Calculated properties

TaGaAl2 in I4/mmm, (101) surface
functional: DFT (r2SCAN)
work function: 4.51 eV

TiNiGe in Pnma, orthorhombic, (210)-oriented surface, non-spin-polarized
functional: DFT (r2SCAN)
work function: 4.58 eV

MnFeSi2 in P2_1, monoclinic, (101)-oriented surface
functional: DFT (r2SCAN)
work function: 4.99 eV

Fe7Al12 in P-1, triclinic, (1-11)-oriented surface
functional: DFT (r2SCAN)
work function: 4.30 eV